DFT results

Within HSE06, a (100)-oriented surface of Ti2NbAl5 (I4/mmm, #139) (9.8 Å slab) is found to have a density of states within about 0.2 eV of the Fermi level of 0.434 states/eV per atom.
Fe replacing vanadium (site 1 of 2) in V5RuGa2 (P-4m2, #115) (1-in-20 replacement) was studied in HSE06, where its density of states within about 0.4 eV of the Fermi level equals 0.565 states/eV per atom.
Within LAK, C replacing N (site 1 of 4) in ordered Ta0.375Nb0.625N (P-6m2, #187) (doped with 4.17% carbon) is found to have a density of states within about 0.4 eV of the Fermi level of 0.202 states/eV per atom.
Within PBEsol, Fe5Si3 (Cmmm, #65) is found to have a lattice constant a of 5.489 Å, a lattice constant b of 7.780 Å, a lattice constant c of 3.874 Å, a density of 7.295 g/cm³, a mean distance to the nearest neighbour of 2.361 Å and a mean distance from Fe to its 8 nearest neighbours of 2.380 Å. Measurements on Fe5Si3 (hexagonal, P63/mcm) find a density of 6.55 g/cm³.
C replacing N in Ga4NPAs2 (Pmm2, #25) (1-in-4 replacement) was studied in r2SCAN, where its lattice constant a equals 3.720 Å, its lattice constant b equals 7.577 Å, its lattice constant c equals 5.356 Å, its mean distance from the doped site to its 4 nearest neighbours equals 2.033 Å and its change in volume per atom equals 0.135 %.
A (110)-oriented surface of TiPdNiSn (F-43m, #216) (8.8 Å slab) was studied in PBEsol, where its surface energy equals 1.48 J/m2.
A neutral H vacancy in TaSe2H (R3m, #160) (28-atom host supercell) was studied in rev-vdW-DF2 (remark: doubtful: the moment doesn't fit the electron count, so bands are partly filled on this k-mesh), where its net spin moment of the cell equals 0.802 μB and its largest spin moment on one atom equals 0.141 μB.
Within MACE-MPA-0 (machine-learned potential), Ti2VMoC4 (R3m, #160) is found to have a formation energy of -0.53 eV/atom.
Within HSE06, Sc3Ag3Te4Se2 (C2/m) (remark: doubtful: it includes the strain energy of another functional's geometry) is found to have an energy of mixing from ScAgTe2 and ScAgSe2 in the P-3m1 structure of 5.801 meV/atom.
A (11-20)-oriented surface of ordered GeSe0.5Te0.5 (R3m, #160) (4.1 Å slab) was studied in GW (G₀W₀@r2SCAN), where its theoretical band gap equals 1.93 eV.
Within r2SCAN, a (10-10)-oriented surface of Sr2CdO3 (P-3m1, #164) (12.3 Å slab) is found to have an ionization potential of 4.00 eV.
Within LDA, a (100)-oriented surface of ordered Hf0.5Zr0.5Zn2 (Immm, #71) (6.4 Å slab) is found to have a work function of 4.64 eV.
Ti3TaW4 (Cmm2, #35) was studied in PBEsol, where its bulk modulus equals 217 GPa.
Within MN12-SX, a neutral Te vacancy (next to 3 Cd and 1 Hg) in Cd3HgTe4 (Pmm2) (32-atom cell) is found to have a theoretical widest gap near the Fermi level of 1.467 eV and a theoretical gap between filled and empty levels of 1.467 eV. Measurements on Cd0.75Hg0.25Te (alloy, F-43m) find an optical gap of 1.03 eV (film, electrodeposited, annealed at 300 C, optical absorption).
Within r2SCAN, a (100)-oriented surface of IrIn2O6 (Pnnm, #58) (10.0 Å slab) is found to have a surface energy of 0.82 J/m2.
Within r2SCAN, the (10-10) surface of Mg5Cu (P-62m) (9.2 Å film) is found to have a surface energy of 0.87 J/m2.